N(CH3)2 elimination from Al(N(CH3)2)3* to Al(N(CH3)2)2* + N(CH3)2* on Al-terminated RuAl(100) with an F precoverage of 11.2 per nm², 1.61 nm² of surface per periodic cell
functional: harmonic transition-state theory on optB88-vdW//rev-vdW-DF2
remark: the same calculation in rev-vdW-DF2 missed its lab check on clean surfaces' barriers; the barrier may be too high, as the path starts above the reactants' lowest state; the layer rearranges into a higher form than its reference, and a lower one may exist; the search may have missed a lower arrangement of the layer; any barrier to entering the layer is left out; may be too fast, as any rise to the separated fragments isn't counted
log10(reaction probability per collision from the gas) at 300 °C, site blocking by the layer ignored: 0.0

elementary step SiH(CH3)3* → SiH(CH3)2* + CH3* on Mo(110) in the presence of 7.1 preadsorbed CH3 per nm², 1.12 nm² of surface per periodic cell
functional: harmonic transition-state theory on RPBE//rev-vdW-DF2
remark: the layer rearranges into a higher form than its reference, and a lower one may exist; only an estimate, as no saddle converged; may be too fast, as any rise to the separated fragments isn't counted
log10(reaction probability per collision from the gas) at 300 °C, site blocking by the layer ignored: -39.4

surface reaction H2O_ads → OH_ads + H_ads on Ir(211) with 1.8 × 10¹⁴ cm⁻² of preadsorbed CH2CHCH2, 1.09 nm² of surface per periodic cell
functional: harmonic transition-state theory on rev-vdW-DF2
remark: this method missed its lab check on clean surfaces' barriers; any barrier to entering the layer is left out
log10(reaction probability per collision from the gas) at 300 °C, site blocking by the layer ignored: -1.2

reaction Rh(CH2CHCH2)(CO)2* → Rh(CH2CCH2)(CO)2* + H* on Si-terminated MnP-type RhSi(011) (axes b < a < c) precovered with 7.6 CH3 per nm², 1.58 nm² of surface per periodic cell
functional: harmonic transition-state theory on RPBE//rev-vdW-DF2
remark: the barrier may be far too high, as the path may not begin at the reactant's lowest pose; the layer rearranges into a higher form than its reference, and a lower one may exist; the search may have missed a lower arrangement of the layer; the barrier may be too low, as DFT didn't follow the whole path; may be too fast, as any rise to the separated fragments isn't counted
log10(reaction probability per collision from the gas) at 300 °C, site blocking by the layer ignored: -42.5

the reaction MoI4* → MoI3* + I* on Si-terminated tetragonal MoSi2(112) precovered with 7.3 H per nm², 1.24 nm² cell
functional: harmonic transition-state theory on RPBE//rev-vdW-DF2
remark: the surface itself rearranges; the layer rearranges into a higher form than its reference, and a lower one may exist; may be too fast, as any rise to the separated fragments isn't counted
log10(reaction probability per collision from the gas) at 300 °C, site blocking by the layer ignored: -8.7

reaction Ru(CH2CHCH2)2(cod)* → Ru(CH2CHCH2)(cod)* + CH2CHCH2* on Ru(0001) precovered with 10.1 H per nm², 1.59 nm² cell, cod: 1,5-cyclooctadiene
functional: harmonic transition-state theory on rev-vdW-DF2
remark: this method missed its lab check on clean surfaces' barriers; the search may have missed a lower arrangement of the layer; any barrier to entering the layer is left out; may be too fast, as any rise to the separated fragments isn't counted
log10(reaction probability per collision from the gas) at 300 °C, site blocking by the layer ignored: 0.0

dissociation of adsorbed Ta(CH3)3Cl2 into adsorbed Ta(CH3)3Cl and Cl on the Ta-covered, Si-terminated TaSi2(10-12) surface (17.7 Ta nm⁻²), 1.53 nm² of surface per periodic cell
functional: harmonic transition-state theory on r2SCAN+rVV10//rev-vdW-DF2
remark: the same calculation in rev-vdW-DF2 missed its lab check on clean surfaces' barriers; the layer has a lower arrangement that the search missed; the barrier may be far too high, as the path may not begin at the reactant's lowest pose; the surface itself rearranges; may be too fast, as any rise to the separated fragments isn't counted
log10 of the reaction probability per gas-surface collision at 300 °C: 0.0

surface step Rh(acac)3* → Rh(CH3C(O)CHC(CH2)O)(acac)2* + H* on a slab of Rh(111) carrying 11.4 preadsorbed Al atoms per nm², 1.57 nm² cell, acac: acetylacetonate
functional: harmonic transition-state theory on r2SCAN+rVV10//rev-vdW-DF2
remark: the same calculation in rev-vdW-DF2 missed its lab check on clean surfaces' barriers; the layer has a lower arrangement that the search missed; the surface itself rearranges; the search may have missed a lower arrangement of the layer; the slab's lower magnetic state isn't used; may be too fast, as any rise to the separated fragments isn't counted
log10 of the reaction probability per gas-surface collision at 300 °C: 0.0

the reaction Al(N(CH3)2)3* → Al(N(CH3)2)2* + N(CH3)2* on Al-terminated θ-CuAl2(001) precovered with 15.9 Al per nm², 1.83 nm² cell
functional: harmonic transition-state theory on rev-vdW-DF2
remark: this method missed its lab check on clean surfaces' barriers; the surface itself rearranges; may be too fast, as any rise to the separated fragments isn't counted
log10 of the reaction probability per gas-surface collision at 300 °C: 0.0

the reaction SiHCl3* → SiHCl2* + Cl* on Si-terminated NbSi2(10-12) precovered with 7.8 CH3 per nm², 1.53 nm² cell
functional: harmonic transition-state theory on r2SCAN+rVV10//rev-vdW-DF2
remark: the same calculation in rev-vdW-DF2 missed its lab check on clean surfaces' barriers; the barrier may be too high, as the path starts above the reactants' lowest state; the surface itself rearranges; the layer rearranges into a higher form than its reference, and a lower one may exist; may include a further rebuilding of the surface; the barrier may be too low, as DFT didn't follow the whole path
log10(reaction probability per collision from the gas) at 300 °C, site blocking by the layer ignored: -24.4

the reaction SiHCl3* → SiCl3* + H* on Si-terminated Mo3Si(110) precovered with 8.9 C per nm², 1.35 nm² cell
functional: harmonic transition-state theory on optB88-vdW//rev-vdW-DF2
remark: the same calculation in rev-vdW-DF2 missed its lab check on clean surfaces' barriers; the surface itself rearranges; may include a further rebuilding of the surface; any barrier to entering the layer is left out
log10(reaction probability per collision from the gas) at 300 °C, site blocking by the layer ignored: -3.9

the reaction Ni(tmeda)Cl2* → Ni(tmeda)Cl* + Cl* on Al/Ni-terminated NiAl(110) precovered with 3.0 CH3CH(CH2)CH3 per nm², 1.64 nm² cell, tmeda: tetramethylethylenediamine
functional: harmonic transition-state theory on RPBE//rev-vdW-DF2
remark: the barrier may be far too high, as the path may not begin at the reactant's lowest pose; any barrier to entering the layer is left out; may be too fast, as any rise to the separated fragments isn't counted; may be bound too weakly, as this method favours another spin
log10(reaction probability per collision from the gas) at 300 °C, site blocking by the layer ignored: -26.9

SiH4* → SiH3* + H*, Ni/Si-terminated NiSi(111), 1.9 Me-amd nm⁻² precoverage, 1.54 nm² cell, Me-amd: N,N'-dimethylacetamidinate
functional: harmonic transition-state theory on optB88-vdW//rev-vdW-DF2
remark: the same calculation in rev-vdW-DF2 missed its lab check on clean surfaces' barriers; the search may have missed a lower arrangement of the layer
log10(reaction probability per collision from the gas) at 300 °C, site blocking by the layer ignored: -4.7

dissociation of adsorbed Si2H6 into SiH3SiH2* and H* on Si-terminated NiSi2(111) bearing 7.8 CO per nm², 1.15 nm² of surface per periodic cell
functional: harmonic transition-state theory on rev-vdW-DF2
remark: this method missed its lab check on clean surfaces' barriers; the layer has a lower arrangement that the search missed; the surface itself rearranges; counts from the reactant's rearranged layer; the top may be too high, as its layer is in a higher form than the reactant's; the layer is metastable; any barrier to entering the layer is left out; only an estimate, as no saddle converged
log10(reaction probability per collision from the gas) at 300 °C, site blocking by the layer ignored: -4.5